Simulation summary

gaseous CuCl(PMe3), name: chloro(trimethylphosphine)copper by PBE0-D3(BJ)//ωB97X-D3(BJ) (remark: not checked against measurements; the ion is at best metastable; a dipole-bound anion wouldn't show in this basis) → AEA -0.50 eV
atomic H adsorbed on bare β-Si3N4(10-10), coverage 0.76 per nm² by r2SCAN+rVV10 → total Bader charge summed over the adsorbate atoms, net of nuclear charge -0.70 e, vacuum level shift ΔE_vac due to adsorption -0.32 eV, adsorbate spin magnetic moment from Hirshfeld partitioning (absolute value) 0.00 Bohr magnetons
gas-phase reaction SrCl2 → SrCl + Cl by PBE0-D3(BJ) → Sr-Cl bond distance to the departing ligand in the reactant complex 2.598 Å, Wiberg-Mayer bond order to the leaving group (total) 0.32, relaxed force constant of the bond that breaks 124 N/m, Bader charge of the leaving ligand in the reactant -0.83 e, vertical electronic dissociation energy (unrelaxed fragments) 469 kJ mol⁻¹
Pb2ZrTiO6 in R3m, No. 160, Ti-site Al (Al_Ti), each chemical potential set to the energy per atom of the pure element by HSE06 (remark: a lower state may be missing; a hybrid suits this metal reservoir poorly; not checked against measurements) → defect formation energy at mid-gap 1.61 eV, thermodynamically stable charge state at E_F = E_VBM + E_g/2 -1 e, defect formation energy ΔH_D,q (q = +1, E_F = E_V) 3.13 eV, defect formation energy ΔH_D,q (q = -1, E_F = E_V) 3.58 eV
O interstitial in low-density amorphous InGaZnO4 (4.75 g/cm³), local structure when q = 0: peroxide unit, one O bound to Zn/In at 1.92/2.20 Å, the other to In/In at 2.14/2.31 Å, E_C − E_F = 0, energy referred to ½O2 by HISS (remark: a learned potential made the glass; not checked against measurements, and a related check on crystals missed; a single hole may be bound too weakly; one site in one model; includes a lasting rearrangement of the glass) → formation energy of the defect in the -1 charge state 0.10 eV
rhodium thermal ALD on Rh(211), metal precursor dicarbonyl(cyclopentadienyl)rhodium(I), co-reactant HCOOH, doses: 10 Pa for 2 s then 100 Pa for 10 s, with 5 s purges by a mean-field microkinetic model on rev-vdW-DF2 (worse than guessing on published processes) (remark: this model missed its lab check; every site acts as a step edge in the model; the precursor already loosens a ligand as it lands; the model has no sink for the precursor's carbon, so any that stays limits growth; no sign that the precursor is stable; rests on which adsorbates are assumed to crowd each other; the precursor may go on decomposing, so the real window may end far lower; the film may be impure; near this end, the cycles swing, perhaps falsely, and their mean is taken) → top of the ALD temperature window over a 50 to 400 °C sweep 400 °C
methylated a-SiO2 representing SiOCH, with surface densities of 2.8 nm⁻² for Si-CH3 and 1.4 nm⁻² for OH, reaction OH* + BuNH2 → C4H10N* + H2O (BuNH2 = butylamine), 1.45 nm² supercell by rev-vdW-DF2//r2SCAN+rVV10 (remark: r2SCAN+rVV10 missed its lab check on barriers; one patch of a glass that a learned potential made; the slab may have a lower form) → activation barrier from the adsorbed state 1.52 eV, saddle-point energy relative to the isolated reactants 0.49 eV
P-3m1 Pt2Al3(01-12) with 15.9 O atoms per nm², deposited at random and annealed, mean of 2 realizations, slab cross-section 151 Å² by r2SCAN → mean Al-O bond length between added atoms and substrate 1.80 Å, mean Pt-O bond length between added atoms and substrate 2.12 Å
Sc/Ta co-substituted anatase TiO2 with 1 Sc and 1 Ta on the Ti sublattice per 16 f.u., stress-free Pmm2 phase, lowest-energy configuration sampled, parent anatase axes ordered a ≤ b by PBEsol on r2SCAN+rVV10 geometries (remark: this method missed its lab check) → optical dielectric constant ε_opt (E ∥ a) 6.58, clamped-ion permittivity along the b axis 6.55, ε^∞_cc 5.98
gaseous AlBrI2, name: bromodiiodoaluminium by ωB97M-V//ωB97X-D3(BJ) (remark: not checked against measurements) → electron affinity at the fixed neutral geometry 0.34 eV, AEA 1.62 eV, VDE of the anion 2.62 eV
the reaction CH3C* → CH2C* + H* on Ni(111) by harmonic transition-state theory on RPBE//rev-vdW-DF2 → base-10 logarithm of the forward reaction rate constant in s⁻¹ at 200 °C 1.9, base-10 logarithm of the forward reaction rate constant in s⁻¹ at 300 °C 3.8, base-10 logarithm of the forward reaction rate constant in s⁻¹ at 400 °C 5.1, common logarithm of the rate constant of the back reaction in s⁻¹ per site, at 300 °C and unit coverages 7.2
bare Ru(0001) slab, H2 adsorbed on a full inhibitor layer of acetylacetone (enol) (bound by Hacac → C5H7O2* + ½ H2; 2.5 per nm²), 1.57 nm² supercell by transition-state theory on r2SCAN+rVV10 (remark: this method missed its lab check on layers' densities and losses; the adsorbed molecule has a nearly broken bond) → Arrhenius activation energy for molecular desorption (250 °C) 0.42 eV, log10 of the frequency factor for molecular desorption in s⁻¹ at 250 °C 15.0, log10[k_des,mol (s⁻¹)] at 150 °C 10.1, log10[k_des,mol (s⁻¹)] at 250 °C 11.0, log10[k_des,mol (s⁻¹)] at 350 °C 11.7, log10[k_des,mol (s⁻¹)] at 450 °C 12.1
amorphous HfO2 surface bearing 6.7 OH groups per nm², reaction O-H* + Hf(NMe2)4 → O-Hf(NMe2)3* + HNMe2 (Hf(NMe2)4 = tetrakis(dimethylamido)hafnium) at a full inhibitor layer of trimethoxy(propyl)silane (bound by Si(nPr)(OMe)3 + H* → SiC5H13O2* + CH4O; 2.5 per nm²), less one molecule per cell,, 1.19 nm² supercell by r2SCAN+rVV10 (remark: not checked against measurements; one patch of a glass that a learned potential made) → final-state energy with products adsorbed, relative to reactants at infinite separation -0.89 eV, reaction energy from the separated reactants to the separated products -0.34 eV
bare GaAs(110), surface As atom (bonded to 3 Ga, and to Hf of the adsorbate; 0.3 Å below the adsorbate-free surface's top heavy atom) beside the adsorbed product of the step HfCl4 → HfCl3* + Cl*, coverage 0.74 per nm² by r2SCAN ΔSCF on r2SCAN+rVV10 geometries (remark: its lab check passed, but had no case like this; its calibration, in a metal, may not carry over; the product may have lower forms) → As 3d5/2 XPS binding energy referred to the vacuum level of the surface before adsorption and calibrated to a single measured peak 45.91 eV
La,Si-codoped polar orthorhombic (Pca2_1) ZrO2 with La on 6.25% and Si on 3.12% of the cation sites and compensating vacancies on 1.56% of the O sites, zero stress, one Zr29La2SiO63 special quasirandom structure (SQS) by HSE06 (remark: the polar phase is strongly distorted) → orientationally averaged static dielectric constant, clamped cell 29.4, long-axis (a) static dielectric constant, strain-clamped 23.4, ε_22^S (static) 30.8, static dielectric constant along the polar c axis at fixed strain 33.9
Ge, Mn at an interstitial site (Mn_i) by r2SCAN → QTAIM charge of the Mn atom with the defect in the +2 charge state 0.88 e, QTAIM charge of the Mn atom with the defect in the +1 charge state 0.69 e, QTAIM charge of the Mn atom with the defect in the 0 charge state 0.58 e
fluorinated ZnO(10-10) in the wurtzite structure, 11.9×10¹⁴ F/cm², reaction Zn(CH3COO)2* → Zn vacancy + Zn(CH3COO)2(g) at a top Zn atom (originally bonded to 4 F and 1 O), 1.34 nm² surface cell by HSE06-D3(BJ)//r2SCAN+rVV10 (remark: not checked against measurements; the surface is metastable, as it has a lower form) → energy to desorb the etch product 3.33 eV
Cl_N substitutional defect in freestanding single-layer β-ZrNCl by rev-vdW-DF2 (remark: depends on the cell's size; a carrier spreads over the cell; the same atoms are lower as another defect; not checked against measurements) → formation energy when neutral (from Cl2 gas and N2 gas) 3.18 eV
Si(100)-(2×1), with one H on each dimer atom, reaction Si-H* + GeH4 → Si-GeH3* + H2, 1.18 nm² cell by ωB97M-V//r2SCAN+rVV10 (remark: r2SCAN+rVV10 missed its lab check on barriers; a lower path may exist) → activation barrier from the adsorbed state 2.82 eV, saddle-point energy relative to the isolated reactants 2.56 eV
adsorbed BH2N(CH3)2 on Mo(111) by rev-vdW-DF2 (remark: this method missed its lab check) → adsorption energy, with more negative values meaning stronger binding -1.92 eV, energy of formation from BH3(g), NH3(g), CH4(g) and H2(g) -1.71 eV
Cl/Si0.5Ge0.5(100)-(2×1) at a coverage of 1 Cl per dimer atom, recoil ejection of GeCl from the surface, kick along the outward normal to the group GeCl as a whole, which has 1 Ge-Ge and 2 Ge-Si bonds to the surface and whose Ge lies 2.07 Å below the highest atom, 1.22 nm² cell at 0 K, one trajectory after a recoil of 7.664 eV by r2SCAN molecular dynamics → restoring force on GeCl at 15.04 fs 3.02 eV/Å, restoring force on GeCl at 30.61 fs 3.96 eV/Å, restoring force on GeCl at 48.22 fs 2.06 eV/Å, restoring force on GeCl at 72.8 fs 1.15 eV/Å, restoring force on GeCl at 96.65 fs 1.03 eV/Å, restoring force on GeCl at 124.47 fs 0.91 eV/Å
Ru(tmm)(CO)2 adsorbed on Al-terminated RuAl(100), tmm: trimethylenemethane by RPBE//rev-vdW-DF2 (remark: the same calculation in rev-vdW-DF2 missed its lab check; a bond is so stretched that an adsorbate may be little more than its pieces) → formation energy taking Ru(s), CH4(g), H2O(g) and H2(g) as the reference states 6.88 eV
TaP in I41md, No. 109, unsupported 1.16-nm-thick nanosheet with (100) faces, made, 7 ML thick by PBEsol on rescaled r2SCAN geometries (remark: this method missed its lab check on elements' work functions) → WF 4.77 eV
amorphous In-Ga-Zn oxide (In:Ga:Zn = 10:1:1), In atom (bonded to 4 O; 2.94 Å from the defect) at interstitial H (charge +1; as a hydroxyl; nearest metals In at 2.5 Å, In at 2.7 Å, Zn at 2.7 Å, In at 2.9 Å and In at 3.1 Å) by LAK on r2SCAN geometries (remark: such values missed their lab check, which had only other elements; a learned potential made the glass) → C_Q(¹¹⁵In) -70 MHz
O in place of one Si atom in the top plane of the Si-terminated C49-TiSi2(021) surface, axes a < c < b, O relaxes off the site by rev-vdW-DF2 (remark: this method missed its lab check on pure metals; the real surface would probably be partly covered by its own adatoms) → reaction energy for substituting O for Si, consuming H2O(g) and releasing H2(g) and Si(s) -1.13 eV, seg. energy (ref. like site at depth 5.4 Å, negative favors this site) -2.65 eV
interstitial H near the interface of SiO2 on the polar faces of 4H-SiC, 7.0 Å into the 4H-SiC from interface 2, the C face, (000-1), of 4H-SiC against SiO2, bonded to 1 C + 1 Si at charge +1, bonded to 4 Si at charge -1 by r2SCAN (remark: one site in one model; a metastable level in HSE06; the same calculation in HSE06 missed its lab check) → defect level (+1/0) above E_V of 4H-SiC 2.04 eV, defect level (0/-1) above E_V of 4H-SiC 0.75 eV
4H-SiC in P63mc, P on Si's site next to interstitial H, on the hexagonal site of Si, net spin 1 μB at charge +1 and 0 μB at charge 0, in a metastable form at charge 0 by HSE06 + one-dimensional multiphonon theory (remark: one charge is never the lowest (negative U); other routes probably dominate; such values missed their lab check badly, and real capture can be far faster) → hole capture cross section by direct multiphonon emission at 300 K for the defect in charge state 0 8.1e-21 cm², hole capture cross section by direct multiphonon emission at 150 K for the defect in charge state 0 7.6e-21 cm², hole capture cross section by direct multiphonon emission at 450 K for the defect in charge state 0 1.2e-20 cm², direct multiphonon rate coefficient for hole capture at T = 300 K into the defect with initial charge q = 0 7.4e-14 cm³/s, E_a(σ_p) near 300 K, q = 0 before capture 0.02 eV
amorphous oxide of In and Zn in the atomic ratio 1:2, O atom (bonded to 2 In and 2 Zn; 3.34 Å from the defect) at an O vacancy (charge 0; the missing O was bonded to 2 In and 2 Zn; nearest metals In at 1.5 Å, Zn at 1.9 Å, In at 2.6 Å, Zn at 3.0 Å and Zn at 3.0 Å) by r2SCAN (remark: not checked against measurements; a learned potential made the glass; with the core hole its sign may differ) → O 1s binding energy shift in the initial-state approximation, relative to the O mean in the pristine film 0.53 eV, O 1s binding energy shift in the initial-state approximation, relative to the same atom without the defect 0.10 eV
Si2N2O in Cmc21, Zn on Si's site, charge -1, spin 1/2, about C1 symmetry, nucleus: Si with 1 O at 1.62 Å and 3 N at 1.71 to 1.73 Å, 1.73 Å from the atom with the most spin, the higher in isotropic coupling's size of 2 such by HSE06 → local spin population from Voronoi analysis -0.001 electrons, net s-electron spin within the atom's projector augmented-wave sphere -0.003 electrons, N_p↑ − N_p↓ in the atom's PAW sphere -0.008 electrons, integrated d spin density inside the atomic PAW sphere 0.004 electrons
the aqueous cleavage of the Si-C bond of SiF3-CH3 (a cluster model of a low-k organosilicate) by water, 4 further explicit waters, in pure water, associative path by B3LYP-D4/C-PCM (remark: this method missed its lab check) → G(top) − G(bottom) at 25 °C for the two points that set the ωB97M-V barrier 158.2 kJ mol⁻¹
wurtzite GaN with Li on 2.08% of the cation sites and Si on 4.17% of the cation sites, stress-free, one quasi-random Ga45Si2LiN48 cell, single domain by HSE06 (remark: the same calculation in r2SCAN+rVV10 missed its lab check) → piezoelectric charge coefficient (d33) 2.6 pm/V, piezoelectric charge coefficient (d31) -1.4 pm/V, piezoelectric charge coefficient (d15) -3.0 pm/V, effective piezoelectric coefficient d33,f of a clamped film along c 1.98 pm/V
GaAs (F-43m) with Ge on 3.12% of the As sites (6.9×10²⁰ cm⁻³), periodic array of neutral dopants, at the undoped r2SCAN lattice, no spin-orbit coupling by r2SCAN (remark: not checked against measurements) → root-mean-square matrix element for hole scattering by dopants, multiplied by the cell volume, at wavevector transfer 0.55 Å⁻¹ and 0.27 eV from the band edge 75 eV Å³